compound	space group	method	net spin moment [μB/atom]
rhombohedral Co2 Fe1 Pt4	R-3m	PBEsol	1.12